Computed values

Compound & Symmetry & Functional & Remark & Largest principal hole effective mass (HSE06) [m0] \\
\hline
BaAgTeF & P4/nmm & HSE06 & or more & 50 \\